At the r2SCAN+U level, perovskite KVF3 (Pm-3m) shows a mean atoms-in-molecules (AIM) basin volume for K of 18.5 Å^3, a mean atoms-in-molecules (AIM) basin volume for V of 9.9 Å^3 and a mean atoms-in-molecules (AIM) basin volume for F of 14.1 Å^3. At the r2SCAN+U level, FeRhNbO6 (P42nm) shows a mean atoms-in-molecules (AIM) basin volume for Fe of 7.6 Å^3, a mean atoms-in-molecules (AIM) basin volume for Rh of 10.8 Å^3, a mean atoms-in-molecules (AIM) basin volume for Nb of 8.9 Å^3 and a mean atoms-in-molecules (AIM) basin volume for O of 11.9 Å^3. According to r2SCAN+U, LiMn3(HSeO3)6(SeO3)2 (R-3) has a mean atoms-in-molecules (AIM) basin volume for Li of 3.2 Å^3, a mean atoms-in-molecules (AIM) basin volume for Mn of 8.0 Å^3, a mean atoms-in-molecules (AIM) basin volume for H of 1.5 Å^3, a mean atoms-in-molecules (AIM) basin volume for Se of 16.3 Å^3 and a mean atoms-in-molecules (AIM) basin volume for O of 15.4 Å^3. According to r²SCAN, PtGa3 (Cmcm) has a mean atoms-in-molecules (AIM) basin volume for Pt of 22.1 Å^3 and a mean atoms-in-molecules (AIM) basin volume for Ga of 14.8 Å^3.